First-principles data

compound & symmetry & functional & computed lowest direct bandgap [eV] \\
\hline
ScCrS3 & P6322 & hybrid DFT (HSE06) & 1.98 \\
Ni2 O6 Ru1 Sn1 & R3, no. 146 & r2SCAN+U+rVV10 & 0.42 \\